Simulation summary

r²SCAN predicts that B segregated at the Σ3 (111)[1-10] symmetric tilt grain boundary in fcc Ir (solute replacing Ir at 0.8 Å from the GB plane, coverage of 1 atom per 0.77 nm²) (remark: this method missed its lab check; the solute relaxes over 1 Å off that site) has a segregation energy from interstitial solution in bulk iridium (negative when the solute is bound) of 0.50 eV.